Calculated properties

ωB97M-V/SMD//B3LYP-D4 with no outer waters predicts that [WO(C4H4O5)(OH)2] in aqueous solution (distorted octahedral, singlet, ligand bound by 1 alcohol O and 2 carboxyl O, protonated at carboxyl O; ligand, in any protonation state: L-malate) has a Wiberg bond order from W to the ligand's alcohol O of 0.81, a lowest W–O(carboxyl) Wiberg bond index of 0.17, a highest W–O(carboxyl) Wiberg bond order of 0.50, a Wiberg bond index (WBI) of the W–oxo bond of 1.81 and a W–OH Wiberg bond index of 0.91.